Simulation summary

We ran HSE06 on Pb6S2Se3Te in C2/m and found that its calculated widest band gap in the vicinity of the Fermi level is 0.742 eV and its calculated HOMO-LUMO gap is 0.742 eV.

We ran HSE06+D3(BJ) on a S-for-O substitution (SO) (2-fold site) in ZnP2O4H4 in Pmma (1 in 16) (remark: doubtful: the cell isn't fully relaxed) and found that its calculated widest band gap in the vicinity of the Fermi level is 4.808 eV and its calculated HOMO-LUMO gap is 4.808 eV.

When the neutral Rh vacancy (VRh) in AgRhGeS4 in Imma (28-atom cell) is calculated with HSE06, the calculated widest band gap in the vicinity of the Fermi level is 0.436 eV, the calculated HOMO-LUMO gap is 0.000 eV and the largest atomic spin magnetic moment is 0.288 μ_B.

When neutral W on the Mo site (WMo) (site 2 of 2) in WMo3Se8 in Imm2 (24-atom cell) is calculated with CAM-B3LYP, the calculated widest band gap in the vicinity of the Fermi level is 3.542 eV and the calculated HOMO-LUMO gap is 3.542 eV.

We ran rVV10 on In3Ga5Se6S2 in Pm and found that its calculated widest band gap in the vicinity of the Fermi level is 0.203 eV and its calculated HOMO-LUMO gap is 0.203 eV.

When neutral Hg on the Zn site (HgZn) (site 3 of 3) in CdHg3Zn3Te7 in R3m (42-atom cell) is calculated with HSE06, the calculated widest band gap in the vicinity of the Fermi level is 0.693 eV and the calculated HOMO-LUMO gap is 0.693 eV.

When Rb2LiCoCl6 in P-3m1 is calculated with B1WC, the calculated widest band gap in the vicinity of the Fermi level is 3.198 eV and the calculated HOMO-LUMO gap is 3.198 eV.

We ran HISS on Mg2BiAsO6 in Cmcm and found that its calculated widest band gap in the vicinity of the Fermi level is 5.485 eV and its calculated HOMO-LUMO gap is 5.485 eV.